Calculated properties

Crystal  Method  Remark  Result
P3121 GeO2(10-10) on Cm ScAl3N4(010) [wurtzite (11-20)]  r2SCAN+rVV10 with HSE06 band edges  -  VBO (GeO₂ − ScAl₃N₄) -1.35 eV; CBO (GeO₂ − ScAl₃N₄) -0.962 eV
cubic BaZrO₃ (110) grown on mullite-type Bi₂Al₄O₉ (100)  r2SCAN+rVV10 with HSE06 band edges  -  VBO (BaZrO₃ − Bi₂Al₄O₉) -0.299 eV; CBO (BaZrO₃ − Bi₂Al₄O₉) 0.520 eV
tetragonal HfO₂ (100) grown on tetragonal ZrO₂ (100), coincidence cell 3  r2SCAN+rVV10 with HSE06 band edges  -  VBO (HfO₂ − ZrO₂) 0.172 eV; CBO (HfO₂ − ZrO₂) 0.784 eV
orthorhombic Sb₂Se₃ (100) grown on hexagonal LaSeF (10-10)  r2SCAN+rVV10 with HSE06 band edges  -  VBO (Sb₂Se₃ − LaSeF) -0.104 eV; CBO (Sb₂Se₃ − LaSeF) -1.21 eV
P-3m1 MgI2(0001) on P21/m HfSe3(001)  r2SCAN+rVV10 with HSE06 band edges  -  VBO (MgI₂ − HfSe₃) -1.16 eV; CBO (MgI₂ − HfSe₃) 2.16 eV
ε-GaSe (0001) grown on SiO₂ (101) [P4₁2₁2]  r2SCAN+rVV10 with HSE06 band edges  -  VBO (GaSe − SiO₂) 3.50 eV; CBO (GaSe − SiO₂) -2.28 eV
cubic ZnSe (110) grown on orthorhombic PbZrO₃ (001)  r2SCAN+rVV10 with HSE06 band edges  -  VBO (ZnSe − PbZrO₃) 1.32 eV; CBO (ZnSe − PbZrO₃) 0.132 eV
cubic LaAlO₃ (110) grown on β-Ba₂TiO₄ (10-1)  r2SCAN+rVV10 with HSE06 band edges  -  VBO (LaAlO₃ − Ba₂TiO₄) 0.708 eV; CBO (LaAlO₃ − Ba₂TiO₄) -0.188 eV
cubic BaSnO₃ (110) grown on cuprite Cu₂O (110)  r2SCAN+rVV10 with HSE06 band edges  -  VBO (BaSnO₃ − Cu₂O) -2.03 eV; CBO (BaSnO₃ − Cu₂O) -1.39 eV
fluorite CaF₂ (110) grown on orthorhombic Bi₂GeO₅ (100)  r2SCAN+rVV10 with HSE06 band edges  -  VBO (CaF₂ − Bi₂GeO₅) -2.59 eV; CBO (CaF₂ − Bi₂GeO₅) 3.37 eV
cubic BaF₂ (110) grown on β-Ba₂TiO₄ (10-1)  r2SCAN+rVV10 with HSE06 band edges  -  VBO (BaF₂ − Ba₂TiO₄) -2.55 eV; CBO (BaF₂ − Ba₂TiO₄) 0.521 eV
P42/mnm MgF2(110) on Pnnm PtO2(110)  r2SCAN+rVV10 with HSE06 band edges  -  VBO (MgF₂ − PtO₂) -3.40 eV; CBO (MgF₂ − PtO₂) 4.12 eV
cubic Ge (100) grown on cubic IrP₃ (100)  r2SCAN+rVV10 with HSE06 band edges  -  VBO (Ge − IrP₃) -0.630 eV; CBO (Ge − IrP₃) -0.655 eV
orthorhombic Li₂PdO₂ (001) grown on tetragonal InGaAs₂ (001) [zincblende (100)]  r2SCAN+rVV10 with HSE06 band edges  -  VBO (Li₂PdO₂ − InGaAs₂) -1.67 eV; CBO (Li₂PdO₂ − InGaAs₂) 1.02 eV
cubic GaSb (110) grown on cubic RbI (110)  r2SCAN+rVV10 with HSE06 band edges  -  VBO (GaSb − RbI) 2.60 eV; CBO (GaSb − RbI) -1.39 eV
cubic KMgF₃ (100) grown on cubic SnF₃ (100)  r2SCAN+rVV10 with HSE06 band edges  -  VBO (KMgF₃ − SnF₃) -1.59 eV; CBO (KMgF₃ − SnF₃) 4.24 eV
cubic NaCl (110) grown on tetragonal PbTiO₃ (100)  r2SCAN+rVV10 with HSE06 band edges  -  VBO (NaCl − PbTiO₃) -0.640 eV; CBO (NaCl − PbTiO₃) 3.19 eV
hexagonal CdSe (11-20) grown on orthorhombic La₃TaO₇ (110)  r2SCAN+rVV10 with HSE06 band edges  -  VBO (CdSe − La₃TaO₇) 0.595 eV; CBO (CdSe − La₃TaO₇) -2.88 eV
orthorhombic RuP₂ (101) grown on tetragonal BaZrN₂ (001)  r2SCAN+rVV10 with HSE06 band edges  -  VBO (RuP₂ − BaZrN₂) -0.243 eV; CBO (RuP₂ − BaZrN₂) -1.18 eV
cubic CdSe (110) grown on perovskite SrBiO₃ (010), coincidence cell 2  r2SCAN+rVV10 with HSE06 band edges  -  VBO (CdSe − SrBiO₃) 0.626 eV; CBO (CdSe − SrBiO₃) 0.926 eV
F-43m CuCl(100) on C2221 Y3TaO7(010)  r2SCAN+rVV10 with HSE06 band edges  -  VBO (CuCl − Y₃TaO₇) 1.58 eV; CBO (CuCl − Y₃TaO₇) -1.12 eV
fluorite CaF₂ (111) grown on A-type Nd₂O₃ (01-11), coincidence cell 2  r2SCAN+rVV10 with HSE06 band edges  4f levels left out  VBO (CaF₂ − Nd₂O₃) -3.65 eV; CBO (CaF₂ − Nd₂O₃) 0.575 eV
zircon-type ZrSiO₄ (100) grown on TiO₂ (110) [P4₂/mnm]  r2SCAN+rVV10 with HSE06 band edges  -  VBO (ZrSiO₄ − TiO₂) -1.59 eV; CBO (ZrSiO₄ − TiO₂) 1.52 eV
F-43m CdSe(110) on Imma SiB3(010)  r2SCAN+rVV10 with HSE06 band edges  -  VBO (CdSe − SiB₃) -0.175 eV; CBO (CdSe − SiB₃) -0.974 eV